Simulation summary

amorphous In-Ga-Zn oxide (In:Ga:Zn = 3:2:1), O atom (bonded to 3 In and 1 Ga at 1.97 to 2.15 Å), defect-free, quenched sample 3
functional: r2SCAN meta-GGA
remark: such values missed their lab check; a learned potential made the glass; the sign means little, as η is near 1
¹⁷O QCC (C_Q): 0.75 MHz
electric field gradient asymmetry parameter: 0.94

amorphous Ga-Zn-O with Ga:Zn = 2:1, O atom (bonded to 2 Ga and 1 Zn; 2.53 Å from the defect) at interstitial H (charge +1; as a hydroxyl; nearest metals Zn at 2.3 Å, Ga at 2.4 Å, Zn at 2.8 Å, Ga at 3.0 Å and Ga at 3.1 Å)
functional: HSE06 on r2SCAN geometries
remark: such values missed their lab check; a learned potential made the glass
¹⁷O QCC (C_Q): 6.45 MHz

amorphous In-Ga oxide (In:Ga = 1:2), O atom (bonded to 3 Ga; 2.95 Å from the defect) at an O vacancy holding one H (charge +1; as H on metal; the missing O was bonded to 2 In and 2 Ga; nearest metals Ga at 1.9 Å, In at 2.1 Å, In at 2.3 Å, Ga at 2.5 Å and Ga at 3.7 Å)
functional: HSE06 on r2SCAN geometries
remark: such values missed their lab check; a learned potential made the glass; the structure isn't a minimum in HSE06
¹⁷O QCC (C_Q): 4.57 MHz

amorphous In-Ga-O with In:Ga = 2:1, O atom (bonded to 4 In; 3.18 Å from the defect) at interstitial H (charge -1; as a hydroxyl; nearest metals In at 2.5 Å, In at 2.6 Å, In at 2.7 Å, Ga at 2.8 Å and Ga at 3.1 Å)
functional: r2SCAN meta-GGA
remark: such values missed their lab check; a learned potential made the glass; metals trap two of the electrons, and in HSE06 such forms are almost never as stable as charge +1; includes a lasting rearrangement of the glass
¹⁷O QCC (C_Q): 2.20 MHz
electric field gradient asymmetry parameter: 0.78

amorphous In-Ga oxide (In:Ga = 1:5), O atom (bonded to 3 Ga; 2.44 Å from the defect) at an O vacancy with one H 4.1 Å away (charge +1; as H on metal; the missing O was bonded to 3 Ga; the metals nearest to the vacant site are Ga at 2.2 Å, Ga at 2.6 Å, Ga at 2.9 Å, Ga at 3.1 Å and Ga at 3.1 Å)
functional: HSE06 on r2SCAN geometries
remark: such values missed their lab check; a learned potential made the glass
¹⁷O QCC (C_Q): 6.61 MHz

amorphous Ga-Zn-O with Ga:Zn = 5:1, O atom (bonded to 2 Ga and 1 Zn; 2.59 Å from the defect) at an O vacancy with one H 2.1 Å away (charge -1; as H on metal; the missing O was bonded to 3 Ga; the metals nearest to the vacant site are Ga at 1.5 Å, Ga at 1.7 Å, Ga at 2.5 Å, Ga at 3.5 Å and Zn at 3.5 Å)
functional: LAK on r2SCAN geometries
remark: such values missed their lab check; a learned potential made the glass; metals trap two of the electrons
¹⁷O QCC (C_Q): 4.69 MHz

amorphous In-Zn oxide (In:Zn = 2:1), O atom (bonded to 3 In and 1 Zn at 2.03 to 2.31 Å), defect-free, quenched sample 4
functional: HSE06 on r2SCAN geometries
remark: such values missed their lab check; a learned potential made the glass
¹⁷O QCC (C_Q): 3.06 MHz

amorphous In-Ga-O with In:Ga = 3:1, O atom (bonded to 4 In; 3.14 Å from the defect) at interstitial H (charge -1; as H on metal; nearest metals In at 1.8 Å, In at 2.1 Å, In at 2.3 Å, In at 2.8 Å and In at 3.5 Å)
functional: HSE06 on r2SCAN geometries
remark: such values missed their lab check; a learned potential made the glass; usually not the lowest form at this charge
¹⁷O QCC (C_Q): 3.37 MHz

amorphous In-Ga-Zn-O (In:Ga:Zn = 1:2:1), O atom (bonded to 1 Ga and 2 Zn; 2.86 Å from the defect) at an O vacancy holding one H (charge -1; as H on metal; the missing O was bonded to 1 In and 2 Ga; nearest metals Ga at 1.9 Å, Ga at 1.9 Å, Zn at 3.0 Å, Ga at 3.1 Å and Ga at 3.2 Å)
functional: HSE06 on r2SCAN geometries
remark: such values missed their lab check; a learned potential made the glass; it may ionize in a larger cell; metals trap two of the electrons, and in HSE06 such forms are almost never as stable as charge +1; includes a lasting rearrangement of the glass
¹⁷O QCC (C_Q): 5.78 MHz

amorphous Ga2O3, O atom (bonded to 3 Ga at 1.83 to 2.02 Å), defect-free, quenched sample 6
functional: r2SCAN meta-GGA
remark: such values missed their lab check; a learned potential made the glass
¹⁷O QCC (C_Q): 5.59 MHz
electric field gradient asymmetry parameter: 0.73

amorphous In-Ga-Zn-O (In:Ga:Zn = 2:3:1), O atom (bonded to 2 Ga and 1 Zn; 3.17 Å from the defect) at an O vacancy with one H 4.2 Å away (charge -1; as H on metal; the missing O was bonded to 2 In and 2 Ga; the metals nearest to the vacant site are In at 1.6 Å, Zn at 1.8 Å, Ga at 1.9 Å, Ga at 3.1 Å and Ga at 3.6 Å)
functional: HSE06 on r2SCAN geometries
remark: such values missed their lab check; a learned potential made the glass; it may ionize in a larger cell; metals trap two of the electrons, and in HSE06 such forms are almost never as stable as charge +1
¹⁷O QCC (C_Q): 5.91 MHz

amorphous In-Zn-O with In:Zn = 1:1, O atom (of a hydroxyl; neighbours Zn at 2.06 Å (which has 5 O), Zn at 2.14 Å (6 O), In at 2.18 Å (6 O); H at 0.972 Å; 0.97 Å from the defect) at interstitial H (charge +1; as a hydroxyl; nearest metals Zn at 2.5 Å, Zn at 2.5 Å, Zn at 2.5 Å, In at 2.7 Å and In at 2.8 Å)
functional: LAK on r2SCAN geometries
remark: such values missed their lab check; a learned potential made the glass; includes a lasting rearrangement of the glass
¹⁷O QCC (C_Q): -6.68 MHz
electric field gradient asymmetry parameter: 0.05

amorphous Ga-Zn-O with Ga:Zn = 1:1, O atom (bonded to 1 Ga and 3 Zn; to 1 Ga and 2 Zn without the defect; 3.09 Å from the defect) at interstitial H (charge -1; as H on metal; nearest metals Zn at 1.7 Å, Ga at 1.8 Å, Zn at 3.1 Å, Zn at 3.2 Å and Ga at 3.2 Å)
functional: LAK on r2SCAN geometries
remark: such values missed their lab check; a learned potential made the glass; usually not the lowest form at this charge
¹⁷O QCC (C_Q): -3.60 MHz

amorphous In-Zn oxide (In:Zn = 5:1), O atom (bonded to 2 In and 1 Zn; 2.70 Å from the defect) at two interstitial H from a split H2 (charge 0; as one H on metal and a hydroxyl; the metals nearest to either H are In at 1.8 Å, Zn at 2.3 Å, Zn at 2.4 Å, In at 2.8 Å and In at 2.8 Å)
functional: LAK on r2SCAN geometries
remark: such values missed their lab check; a learned potential made the glass
¹⁷O QCC (C_Q): 5.07 MHz

amorphous In-Zn-O with In:Zn = 1:2, O atom (of a hydroxyl; neighbours Zn at 1.96 Å (which has 4 O), Zn at 2.18 Å (5 O), In at 2.28 Å (6 O); H at 1.000 Å; 1.0 Å from the defect) at interstitial H (charge -1; as a hydroxyl; nearest metals Zn at 2.5 Å, Zn at 2.7 Å, In at 2.8 Å, Zn at 2.8 Å and In at 3.1 Å)
functional: r2SCAN meta-GGA
remark: such values missed their lab check; a learned potential made the glass; it may ionize in a larger cell; metals trap two of the electrons, and in HSE06 such forms are almost never as stable as charge +1; includes a lasting rearrangement of the glass
¹⁷O QCC (C_Q): -4.08 MHz
electric field gradient asymmetry parameter: 0.59

amorphous In-Ga-Zn-O (In:Ga:Zn = 1:3:6), O atom (bonded to 2 Ga and 2 Zn; 2.83 Å from the defect) at an O vacancy (charge +2; the missing O was bonded to 1 Ga and 2 Zn; nearest metals Zn at 2.3 Å, Zn at 2.4 Å, Zn at 2.9 Å, Ga at 3.0 Å and Ga at 3.1 Å)
functional: HSE06 on r2SCAN geometries
remark: such values missed their lab check; a learned potential made the glass; includes a lasting rearrangement of the glass; the sign means little, as η is near 1
¹⁷O QCC (C_Q): 4.59 MHz

amorphous In-Zn oxide (In:Zn = 1:5), O atom (bonded to 4 Zn; 3.89 Å from the defect) at interstitial H (charge -1; as a hydroxyl; nearest metals Zn at 2.4 Å, Zn at 2.5 Å, Zn at 2.7 Å, Zn at 2.8 Å and In at 2.8 Å)
functional: LAK on r2SCAN geometries
remark: such values missed their lab check; a learned potential made the glass; it may ionize in a larger cell; metals trap two of the electrons, and in HSE06 such forms are almost never as stable as charge +1; includes a lasting rearrangement of the glass
¹⁷O QCC (C_Q): 2.75 MHz

amorphous In-Ga oxide (In:Ga = 1:1), O atom (bonded to 2 In and 1 Ga at 1.84 to 2.20 Å), defect-free, quenched sample 6
functional: r2SCAN meta-GGA
remark: such values missed their lab check; a learned potential made the glass
¹⁷O QCC (C_Q): 6.01 MHz
electric field gradient asymmetry parameter: 0.19

amorphous Ga-Zn-O with Ga:Zn = 1:5, O atom (bonded to 1 Ga and 2 Zn; 2.92 Å from the defect) at an O vacancy holding two H (charge 0; as two H on metals; the missing O was bonded to 4 Zn; nearest metals Zn at 1.6 Å, Zn at 2.1 Å, Zn at 2.1 Å, Zn at 2.7 Å and Zn at 3.5 Å)
functional: HSE06 on r2SCAN geometries
remark: such values missed their lab check; a learned potential made the glass; includes a lasting rearrangement of the glass
¹⁷O QCC (C_Q): 5.80 MHz

amorphous In-Ga-Zn oxide (In:Ga:Zn = 1:4:1), O atom (bonded to 3 Ga at 1.82 to 1.92 Å), defect-free, quenched sample 4
functional: HSE06 on r2SCAN geometries
remark: such values missed their lab check; a learned potential made the glass
¹⁷O QCC (C_Q): 5.56 MHz

amorphous In-Ga-Zn-O (In:Ga:Zn = 10:1:1), O atom (bonded to 4 In and 1 Zn at 2.19 to 2.46 Å), quenched structure 7, no defects
functional: HSE06 on r2SCAN geometries
remark: such values missed their lab check; a learned potential made the glass
¹⁷O QCC (C_Q): 0.83 MHz

amorphous In-Zn-O with In:Zn = 1:3, O atom (bonded to 1 In and 3 Zn; 3.14 Å from the defect) at an O vacancy holding two H (charge +2; as one H on metal and a hydroxyl; the missing O was bonded to 4 Zn; nearest metals Zn at 1.9 Å, Zn at 1.9 Å, Zn at 2.1 Å, Zn at 3.2 Å and Zn at 3.4 Å)
functional: HSE06 on r2SCAN geometries
remark: such values missed their lab check; a learned potential made the glass
¹⁷O QCC (C_Q): -3.10 MHz

amorphous Ga-Zn-O with Ga:Zn = 1:2, O atom (bonded to 1 Ga and 3 Zn; 2.84 Å from the defect) at an O vacancy holding one H (charge -1; as H on metal; the missing O was bonded to 1 Ga and 3 Zn; nearest metals Zn at 1.8 Å, Zn at 1.9 Å, Zn at 1.9 Å, Ga at 2.3 Å and Zn at 3.2 Å)
functional: LAK on r2SCAN geometries
remark: such values missed their lab check; a learned potential made the glass; metals trap two of the electrons, and in HSE06 such forms are almost never as stable as charge +1
¹⁷O QCC (C_Q): 3.19 MHz

low-density non-crystalline InGaZnO$_4$ (mass density 5.24 g/cm³), O atom (bonded to 1 In and 2 Ga; 2.52 Å from the defect) at an O vacancy with one H 2.1 Å away (charge -1; as H on metal; the missing O was bonded to 2 Ga and 1 Zn; the metals nearest to the vacant site are Ga at 1.4 Å, Ga at 1.4 Å, Zn at 1.9 Å, Ga at 3.8 Å and In at 3.8 Å)
functional: r2SCAN meta-GGA
remark: such values missed their lab check; a learned potential made the glass; metals trap two of the electrons, and in HSE06 such forms are almost never as stable as charge +1
¹⁷O QCC (C_Q): 4.93 MHz
electric field gradient asymmetry parameter: 0.38